Calculated properties

With DFT-HSE06, we obtain for GeSiC2 in P-4m2 a theoretical Eg of 2.3 eV. Calculations on ScGaN2 in Cm with DFT-HSE06 yield a theoretical Eg of 3.0 eV.